Simulation summary

At the evGW@r²SCAN level, C4H4Cl2 [#2] (at p = 3 GPa) shows a theoretical minimum direct band gap of 5.251 eV.
According to PBEsol, vanadium chromium selenide (V4CrSe4) [#87] (at the lattice parameters of V4CrTe4) has a theoretical minimum direct band gap of 0.387 eV.